Simulation summary

Calculations on La3Au4Al2 (space group C2/m) with r2SCAN meta-GGA yield an electrons per atom (filled shells, Al 3p) of 2.3 and a band centre from the Fermi level (filled shells, Al 3p) of -2.60 eV.

With r2SCAN meta-GGA, we obtain for TiRuPtZn (space group No. 216) an electrons per atom (filled shells, Zn 3d) of 10 and a band centre from the Fermi level (filled shells, Zn 3d) of -7.52 eV.

Calculations on Y3Ag4Si4 (space group No. 71) with r2SCAN meta-GGA yield an electrons per atom (filled shells, Y 4d) of 2.1, a band centre from the Fermi level (filled shells, Y 4d) of -2.35 eV, an electrons per atom (filled shells, Ag 4d) of 9.7, a band centre from the Fermi level (filled shells, Ag 4d) of -5.65 eV, an electrons per atom (filled shells, Si 3p) of 3.3 and a band centre from the Fermi level (filled shells, Si 3p) of -2.90 eV.

Calculations on Ca2Bi2O2S3 (space group C2/m) with r2SCAN meta-GGA yield an electrons per atom (filled shells, Bi 6s) of 1.8, a band centre from the valence band top (filled shells, Bi 6s) of -9.51 eV, an electrons per atom (filled shells, Bi 6p) of 1.7, a band centre from the valence band top (filled shells, Bi 6p) of -3.76 eV, an electrons per atom (filled shells, O 2p) of 5.2 and a band centre from the valence band top (filled shells, O 2p) of -2.95 eV.

Calculations on BaRh2Sn2 (space group No. 14) with r2SCAN meta-GGA yield an electrons per atom (filled shells, Ba 5p) of 6.0, a band centre from the Fermi level (filled shells, Ba 5p) of -13.82 eV, an electrons per atom (filled shells, Rh 4d) of 8.6, a band centre from the Fermi level (filled shells, Rh 4d) of -2.29 eV, an electrons per atom (filled shells, Sn 5s) of 1.5 and a band centre from the Fermi level (filled shells, Sn 5s) of -7.67 eV.

With r2SCAN meta-GGA, we obtain for Ni2Pd5Al (space group Pbam) an electrons per atom (filled shells, Ni 3d) of 8.7, a band centre from the Fermi level (filled shells, Ni 3d) of -1.98 eV, an electrons per atom (filled shells, Pd 4d) of 9.4, a band centre from the Fermi level (filled shells, Pd 4d) of -3.05 eV, an electrons per atom (filled shells, Al 3p) of 2.1 and a band centre from the Fermi level (filled shells, Al 3p) of -4.05 eV.

With r2SCAN meta-GGA, we obtain for YAu2ZnGa2 (space group No. 164) an electrons per atom (filled shells, Ga 4s) of 1.3, a band centre from the Fermi level (filled shells, Ga 4s) of -6.89 eV, an electrons per atom (filled shells, Ga 4p) of 2.7 and a band centre from the Fermi level (filled shells, Ga 4p) of -3.35 eV.

With r2SCAN meta-GGA, we obtain for La4AuSn8 (space group No. 25) an electrons per atom (filled shells, La 5d) of 2.2, a band centre from the Fermi level (filled shells, La 5d) of -1.96 eV, an electrons per atom (filled shells, La 4f) of 0.1, a band centre from the Fermi level (filled shells, La 4f) of -1.37 eV, an electrons per atom (filled shells, Au 5d) of 9.6 and a band centre from the Fermi level (filled shells, Au 5d) of -5.28 eV.

Calculations on YbCo2Al8 (space group No. 55) with r2SCAN meta-GGA yield an electrons per atom (filled shells, Al 3p) of 2.2 and a band centre from the Fermi level (filled shells, Al 3p) of -3.96 eV.

With r2SCAN meta-GGA, we obtain for Nb4Ga2N (space group Pbam) an electrons per atom (filled shells, N 2p) of 3.9 and a band centre from the Fermi level (filled shells, N 2p) of -6.07 eV.

Calculations on C10H12N6O (space group No. 15) with r²SCAN+rVV10 yield an electrons per atom (filled shells, C 2p) of 2.7, a band centre from the valence band top (filled shells, C 2p) of -5.21 eV, an electrons per atom (filled shells, H 1s) of 0.6, a band centre from the valence band top (filled shells, H 1s) of -5.27 eV, an electrons per atom (filled shells, O 2p) of 4.4 and a band centre from the valence band top (filled shells, O 2p) of -3.38 eV.

With r²SCAN+rVV10, we obtain for C8H5NOS2 (space group Pna21) an electrons per atom (filled shells, C 2p) of 2.7, a band centre from the valence band top (filled shells, C 2p) of -5.21 eV, an electrons per atom (filled shells, H 1s) of 0.7, a band centre from the valence band top (filled shells, H 1s) of -6.22 eV, an electrons per atom (filled shells, O 2p) of 4.6 and a band centre from the valence band top (filled shells, O 2p) of -3.98 eV.

Calculations on YNiSb (space group F-43m) with r2SCAN meta-GGA yield an electrons per atom (filled shells, Sb 5p) of 3.8 and a band centre from the valence band top (filled shells, Sb 5p) of -3.26 eV.

Calculations on Ca2CuRh3O8 (space group No. 8) with r²SCAN+U yield an electrons per atom (filled shells, Cu 3d) of 9.4, a band centre from the valence band top (filled shells, Cu 3d) of -3.48 eV, an electrons per atom (filled shells, Rh 4d) of 7.2, a band centre from the valence band top (filled shells, Rh 4d) of -2.65 eV, an electrons per atom (filled shells, O 2p) of 5.0 and a band centre from the valence band top (filled shells, O 2p) of -4.04 eV.

Calculations on BaTh(PO4)2 (space group No. 15) with r2SCAN meta-GGA yield an electrons per atom (filled shells, Ba 5p) of 6.0, a band centre from the valence band top (filled shells, Ba 5p) of -10.16 eV, an electrons per atom (filled shells, Th 6d) of 1.3, a band centre from the valence band top (filled shells, Th 6d) of -3.53 eV, an electrons per atom (filled shells, Th 5f) of 0.6 and a band centre from the valence band top (filled shells, Th 5f) of -2.08 eV.

With r²SCAN+rVV10, we obtain for SrSb2F12 (space group No. 5) an electrons per atom (filled shells, Sb 5s) of 0.6, a band centre from the valence band top (filled shells, Sb 5s) of -6.67 eV, an electrons per atom (filled shells, Sb 5p) of 0.8, a band centre from the valence band top (filled shells, Sb 5p) of -3.49 eV, an electrons per atom (filled shells, F 2p) of 5.6 and a band centre from the valence band top (filled shells, F 2p) of -1.47 eV.

With r2SCAN meta-GGA, we obtain for Ti2Sn (space group No. 194) an electrons per atom (filled shells, Ti 3d) of 3.0, a band centre from the Fermi level (filled shells, Ti 3d) of -1.41 eV, an electrons per atom (filled shells, Sn 5s) of 1.4, a band centre from the Fermi level (filled shells, Sn 5s) of -8.36 eV, an electrons per atom (filled shells, Sn 5p) of 3.2 and a band centre from the Fermi level (filled shells, Sn 5p) of -3.20 eV.

Calculations on potassium lutetium sulfide (KLuS2) (space group No. 166) with r2SCAN meta-GGA yield an electrons per atom (filled shells, K 3p) of 6.0, a band centre from the valence band top (filled shells, K 3p) of -13.03 eV, an electrons per atom (filled shells, Lu 5d) of 1.8, an electrons per atom (filled shells, Lu 4f) of 14, a band centre from the valence band top (filled shells, Lu 4f) of -3.63 eV and an electrons per atom (filled shells, S 3p) of 4.9.

With r²SCAN+U, we obtain for Li3CuB3O7 (space group No. 2) an electrons per atom (filled shells, Cu 3d) of 9.2, a band centre from the valence band top (filled shells, Cu 3d) of -3.14 eV, an electrons per atom (filled shells, B 2p) of 1.1, a band centre from the valence band top (filled shells, B 2p) of -5.07 eV, an electrons per atom (filled shells, O 2p) of 5.1 and a band centre from the valence band top (filled shells, O 2p) of -3.29 eV.

Calculations on C15H13ClN2O (space group No. 4) with r²SCAN+rVV10 yield an electrons per atom (filled shells, C 2p) of 2.7, a band centre from the valence band top (filled shells, C 2p) of -4.61 eV, an electrons per atom (filled shells, H 1s) of 0.7, a band centre from the valence band top (filled shells, H 1s) of -5.76 eV, an electrons per atom (filled shells, O 2p) of 4.7 and a band centre from the valence band top (filled shells, O 2p) of -2.78 eV.

With r2SCAN meta-GGA, we obtain for Sc2Fe3Pt (space group No. 194) an electrons per atom (filled shells, Sc 3d) of 1.9, a band centre from the Fermi level (filled shells, Sc 3d) of -2.04 eV, an electrons per atom (filled shells, Fe 3d) of 6.7, a band centre from the Fermi level (filled shells, Fe 3d) of -2.66 eV, an electrons per atom (filled shells, Pt 5d) of 9.0 and a band centre from the Fermi level (filled shells, Pt 5d) of -4.29 eV.

With r2SCAN meta-GGA, we obtain for Ta6Mn5Ru (space group No. 71) an electrons per atom (filled shells, Ta 5d) of 4.0, a band centre from the Fermi level (filled shells, Ta 5d) of -3.18 eV, an electrons per atom (filled shells, Mn 3d) of 6.0, a band centre from the Fermi level (filled shells, Mn 3d) of -2.17 eV, an electrons per atom (filled shells, Ru 4d) of 7.3 and a band centre from the Fermi level (filled shells, Ru 4d) of -3.81 eV.

Calculations on Zn4TeSe3 (space group No. 160) with r²SCAN+rVV10 yield an electrons per atom (filled shells, Zn 3d) of 10, a band centre from the valence band top (filled shells, Zn 3d) of -7.17 eV, an electrons per atom (filled shells, Te 5s) of 1.9, a band centre from the valence band top (filled shells, Te 5s) of -11.38 eV, an electrons per atom (filled shells, Te 5p) of 5.1 and a band centre from the valence band top (filled shells, Te 5p) of -2.65 eV.

Calculations on RhPd2AuIn4 (space group R-3m) with r2SCAN meta-GGA yield an electrons per atom (filled shells, In 5s) of 1.0, a band centre from the Fermi level (filled shells, In 5s) of -6.82 eV, an electrons per atom (filled shells, In 5p) of 2.1 and a band centre from the Fermi level (filled shells, In 5p) of -4.16 eV.

With r2SCAN meta-GGA, we obtain for CaCu6Ge2 (space group No. 123) an electrons per atom (filled shells, Cu 3d) of 9.8, a band centre from the Fermi level (filled shells, Cu 3d) of -3.13 eV, an electrons per atom (filled shells, Ge 4s) of 1.5, a band centre from the Fermi level (filled shells, Ge 4s) of -9.06 eV, an electrons per atom (filled shells, Ge 4p) of 3.6 and a band centre from the Fermi level (filled shells, Ge 4p) of -3.28 eV.

With r2SCAN meta-GGA, we obtain for BaCaPd2 (space group No. 166) an electrons per atom (filled shells, Ba 5p) of 6.0, a band centre from the Fermi level (filled shells, Ba 5p) of -13.63 eV, an electrons per atom (filled shells, Pd 4d) of 9.7 and a band centre from the Fermi level (filled shells, Pd 4d) of -2.39 eV.

With r²SCAN+rVV10, we obtain for Pb3As2Se6 (space group P-3) an electrons per atom (filled shells, Se 4p) of 4.4 and a band centre from the valence band top (filled shells, Se 4p) of -2.98 eV.

With r2SCAN meta-GGA, we obtain for GdMn4Al8 (space group No. 139) an electrons per atom (filled shells, Al 3p) of 2.3 and a band centre from the Fermi level (filled shells, Al 3p) of -3.56 eV.

With r²SCAN+rVV10, we obtain for Ag2TaBr8 (space group No. 10) an electrons per atom (filled shells, Ag 4d) of 9.8, a band centre from the Fermi level (filled shells, Ag 4d) of -3.00 eV, an electrons per atom (filled shells, Ta 5d) of 3.4, an electrons per atom (filled shells, Br 4p) of 5.3 and a band centre from the Fermi level (filled shells, Br 4p) of -2.56 eV.

Calculations on BaGeN2 (space group I-42d) with r2SCAN meta-GGA yield an electrons per atom (filled shells, Ba 5p) of 5.9, a band centre from the valence band top (filled shells, Ba 5p) of -12.22 eV, an electrons per atom (filled shells, Ge 4s) of 1.0, a band centre from the valence band top (filled shells, Ge 4s) of -10.68 eV, an electrons per atom (filled shells, Ge 4p) of 1.3 and a band centre from the valence band top (filled shells, Ge 4p) of -4.00 eV.

Calculations on C13H10IN3O7 (space group No. 2) with r²SCAN+rVV10 yield an electrons per atom (filled shells, N 2p) of 2.5, a band centre from the valence band top (filled shells, N 2p) of -8.01 eV, an electrons per atom (filled shells, I 5p) of 4.9 and a band centre from the valence band top (filled shells, I 5p) of -1.16 eV.

With r²SCAN+rVV10, we obtain for C12H8N4S (space group No. 15) an electrons per atom (filled shells, C 2p) of 2.8, a band centre from the valence band top (filled shells, C 2p) of -4.94 eV, an electrons per atom (filled shells, H 1s) of 0.7, a band centre from the valence band top (filled shells, H 1s) of -5.75 eV, an electrons per atom (filled shells, N 2p) of 3.5 and a band centre from the valence band top (filled shells, N 2p) of -3.43 eV.